DFT results

Ni9InSn2 in P4/mmm was studied in MVS, where its magnetic moment equals 0.09 Bohr magnetons per atom.
Within PBEsol, Pt2GeSn in Pmma is found to have a D(E) averaged from about 0.4 eV below to about 0.4 eV above EF of 0.399 states/eV per atom and a ΔE vs. Pmmn order of 50.78 meV per atom.
cubic NbCoCu4 in #216 (-1.5% (001) biaxial strain) was studied in r²SCAN+rVV10, where its calculated VBM–CBM gap equals 0.00 eV.
Within r²SCAN+rVV10, monoclinic MoSn2S4Se2 in #12 is found to have an E_form of -0.51 eV per atom.